Calculated properties

gas-phase dissociative electron attachment e⁻ + SnCl3(OtBu) → SnCl3⁻ + OtBu | PBE0-D3(BJ)//ωB97X-D3(BJ) (remark: not checked against measurements) | thermochemical threshold at 0 K: -1.00 eV
calcium- and hafnium-codoped wurtzite GaN, with 16.7% and 16.7% of cation sites occupied, respectively, (0001) film at -2% biaxial strain, one quasi-random Ga32Ca8Hf8N48 cell | r2SCAN+rVV10 (remark: not checked against measurements) | unit-cell parameter a: 3.281 Å | c-axis length: 5.390 Å
ionizing electron–V(SiH₃)₃ collision producing V(SiH₃)₂ + SiH₃⁺ + 2e in the gas phase | CCSD(T)//ωB97X-D3(BJ) (remark: not checked against measurements; some of this molecule's thresholds have a large triples correction) | thermochemical threshold at 0 K: 9.86 eV
Al₀.₆₇Sc₀.₃₃N in the flat-layer P6_3/mmc-type hexagonal structure (planarity imposed), 16.7% of cation sites occupied by Ga, clamped to the wurtzite phase's (0001) plane at 0% biaxial strain, one quasi-random Al24Sc16Ga8N48 cell | r2SCAN+rVV10 | N effective coordination number: 3.5 | average bond length of N: 1.908 Å
zinc-blende Ge₀.₅Si₀.₅, Ni_{Si}, ordered model, neutral, 1e20 defects/cm³ | PBEsol (partly with r2SCAN force constants) + T-matrix and Boltzmann transport (remark: the same calculation in r2SCAN missed its lab check; rough, as its electronic state depends on the k-points; the real, disordered material conducts heat much less well; the force constants are rough; sensitive to a small gap between the defect's levels) | defect contribution to the mean phonon scattering rate at 0.5 THz: 1.5 ns⁻¹ | defect contribution to the mean phonon scattering rate at 1 THz: 400 ns⁻¹ | defect contribution to the mean phonon scattering rate at 1.5 THz: 210 ns⁻¹ | defect contribution to the mean phonon scattering rate at 2 THz: 55 ns⁻¹ | defect contribution to the mean phonon scattering rate at 3 THz: 96 ns⁻¹ | defect contribution to the mean phonon scattering rate at 4 THz: 89 ns⁻¹
reaction Ru(C6H6)(chd)* → Ru(cyclo[CCHCHCHCHCH])(chd)* + H* on Ru(0001) precovered with 3.8 NH per nm², 1.59 nm² cell, chd: 1,3-cyclohexadiene | harmonic transition-state theory on rev-vdW-DF2 (remark: this method missed its lab check on clean surfaces' barriers; may be too fast, as any rise to the separated fragments isn't counted) | log₁₀ of the forward rate constant k_f (s⁻¹) at 200 °C: 5.9 | log₁₀ of the forward rate constant k_f (s⁻¹) at 300 °C: 7.2 | log₁₀ of the forward rate constant k_f (s⁻¹) at 400 °C: 8.1
cubic copper (Fm3̄m, no. 225), B-O pair (interstitial B and interstitial O), 108-site supercell, 3.86 Å apart, sharing 1 host neighbour, B beside 6 Cu, O beside 6 Cu | r²SCAN (remark: not checked against measurements; the lone B has another site of nearly the same energy) | pair binding energy (positive when binding is favorable): 0.139 eV
rock-salt lutetium monosulfide, averaged over orientations, single crystal with fully diffuse surfaces | PBEsol + a Boltzmann size-effect model (remark: not checked against measurements; its bulk resistivity comes from a calculation that missed its lab check) | ρ(295 K) of a square wire, w = h = 5 nm: 37.1 μΩ-cm | ρ(295 K) of a square wire, w = h = 10 nm: 27.6 μΩ-cm | ρ(295 K) of a square wire, w = h = 20 nm: 23.1 μΩ-cm | ρ(295 K) of a square wire, w = h = 50 nm: 20.6 μΩ-cm
gaseous GaHBr, name: bromohydridogallium | ωB97M-V//ωB97X-D3(BJ) | positive-ion energy change on relaxing from the neutral's geometry: -1.16 eV | E(anion//anion) − E(anion//neutral): -0.55 eV
gas-phase reaction AsI3 + NH3 → AsI2(NH2) + HI | PBE0-D3(BJ) | imaginary frequency of the transition state (absolute value): 226 cm⁻¹ | length of the N-H bond being cleaved at the first-order saddle point: 1.508 Å | length of the As-I bond being cleaved at the first-order saddle point: 3.954 Å | I-H distance of the forming bond at the TS: 1.758 Å | As-N distance of the forming bond at the TS: 1.886 Å
monoclinic (P21/c) Hf0.5Zr0.5O2 with Y on 3.12% of the cation sites and Ta on 3.12% of the cation sites, stress-free, one quasi-random Hf15Zr15YTaO64 cell | LDA | ε_r^S (static, mean): 18.7 | minimum principal static dielectric constant (clamped, constant strain): 15.2 | intermediate principal value of the clamped static dielectric tensor: 19.4 | highest principal component of the static clamped-strain permittivity: 21.4
amorphous In-Zn oxide (In:Zn = 2:1), O atom (of those within 4 Å) whose 1s level changes most at an O vacancy holding one H (charge +1) | r2SCAN ΔSCF (remark: not checked against measurements; a learned potential made the glass; without the cell's charged background, about 0.2 eV higher per unit of positive charge; some sites include a lasting rearrangement of the glass) | O 1s BE shift vs. the defect-free film's O mean (average of 6 sites): 0.10 eV | O 1s BE shift vs. the defect-free film's O mean (lowest of 6 sites): -0.27 eV | highest O 1s core-level shift among 6 sites, relative to the mean O 1s binding energy of the defect-free film: 0.57 eV
polar o-ZrO₂ co-doped on the cation sublattice with La (6.25%) and Nb (6.25%), (001) film at -2% biaxial strain, one quasi-random Zr28La2Nb2O64 cell, single domain, axis 1 the long one and 3 along the polarization as counted from fluorite | r²SCAN (remark: not checked against measurements) | effective thin-film piezoelectric coefficient d33,f (substrate-clamped, along the surface normal): -2.80 pm/V
alpha-quartz SiO2 (P3221), Ga on Si's site next to interstitial H, net spin 0 μB at charge 0 and 1 μB at charge -1 | HSE06 (remark: it has rearranged away from the named sites; one charge is never the lowest (negative U); one vibration describes it poorly; such values missed their lab check) | S_HR in charge state 0, from the geometry of charge state -1: 75 | effective phonon energy ħΩ in charge state 0, along the 0/-1 configuration coordinate: 33 meV | effective phonon energy ħΩ in charge state -1, along the 0/-1 configuration coordinate: 32 meV | emission linewidth at 0 K for hole capture by the -1 charge state: 0.59 eV
amorphous HfO2 with 6.7 OH per nm², reaction O-H* + Hf(OtBu)4 → O-Hf(OtBu)3* + tBuOH (Hf(OtBu)4 = tetrakis(tert-butoxo)hafnium) at a full inhibitor layer of aniline (bound by aniline + OH* → C6H6N* + H2O; 4.2 per nm²), less one molecule per cell,, 1.19 nm² cell | ωB97M-V//r2SCAN+rVV10 (remark: not checked against measurements; a surface atom is drawn up, over an unknown barrier; one patch of a glass that a learned potential made) | final-state energy with products adsorbed, relative to reactants at infinite separation: -0.13 eV | overall reaction energy, separated reactants to separated products: 0.67 eV
Si(nPr)(OMe)3 adsorbed on β-Si3N4(0001) with 6.0 NH2 and 6.0 NH per nm², coverage 0.67 per nm², intact | rev-vdW-DF2//r2SCAN+rVV10 (remark: not checked against measurements) | ΔE_ads (negative means binding): -0.69 eV
interstitial H in amorphous InGaZnO4 (cooled at 270 K/ps), Fermi level at the conduction band minimum, against ½H2 | HSE06 (relaxed in HSE06) (remark: a learned potential made the glass; the activation energy is too high, to judge by measurements) | standard deviation across samples of the minimum formation energy plus long-range diffusion barrier, charge +1: 0.13 eV
rock salt GaN with Si on 12.5% of the cation sites and compensating vacancies on 4.17% of the cation sites, stress-free, one quasi-random Ga40Si6N48 cell | PBEsol (remark: not checked against measurements) | unit-cell parameter a: 4.189 Å
splitting of chemisorbed N(CH₃)₃ into adsorbed CH₃N(CH₂)CH₃ and a hydrogen adatom on Al-terminated RuAl(100) | r2SCAN+rVV10//rev-vdW-DF2 (remark: not checked against measurements) | reaction energy E_rxn, non-interacting separate adsorbates: 0.17 eV
near-interface Si dangling bond with one Si–Si and two Si–O back bonds in a stack of SiO₂ on Si₀.₇₅Ge₀.₂₅(110) coherently strained to Si, 1.4 Å into the amorphous SiO2 from interface 1, total charge 0, reaction: Si• + NH3 → Si-NH2 + H | LC-ωPBE (remark: one path at one site in one model; the released atom ends up bonded, not free; an end point may not be fully relaxed; more than one step, with one saddle converged; not checked against measurements) | E_TS − E_IS: 0.20 eV
H-free amorphous silicon oxycarbide with 9 at.% C (Si₄₂C₁₀O₆₄ model), reaction Si-O + H2O → Si-OH + H-O of one molecule with one Si-O bond, at one 1.63 Å bond picked as typical, with the attacked Si bonded to 3 O and 1 C, and the leaving O to 2 Si at an angle of 139° to the bond | r2SCAN+rVV10 (remark: this method missed its lab check on reaction energies; the glass is a bond-switching model; other bonds change too) | ΔE_r with respect to the isolated gas molecule and the empty glass host (exothermic if < 0): 0.34 eV
Al(dmap) adsorbed on Al-terminated θ-CuAl2(001), dmap: 1-dimethylamino-2-propoxide | RPBE//rev-vdW-DF2 (remark: the same calculation in rev-vdW-DF2 missed its lab check) | formation energy relative to Al(s), CH₄(g), H₂O(g), NH₃(g) and H₂(g): 4.56 eV
CO adsorbate on the (110) face of chlorinated rutile TiO₂, 2.6 terminal Cl/nm² and 2.6 bridging Cl/nm², coverage 0.87 per nm², intact | r2SCAN+rVV10 | shortest bond from adsorbate C to surface Ti: 2.44 Å | largest C-O bond length change upon adsorption: -0.004 Å
H-terminated Ge(001)-(2×1) except at the reaction site, reaction BH3(g) → BH2* + H* (dissociative adsorption) at the two atoms of one dimer (bare Ge and bare Ge), 2.56 nm² cell | RPBE//r2SCAN+rVV10 (remark: not checked against measurements) | E_ads of the unreacted molecule (negative = bound): -0.94 eV